## LaPd2Sb2 (space group P4/nmm), K substituting for La, 1 in 6
LDA results
substitution energy: 2.13 eV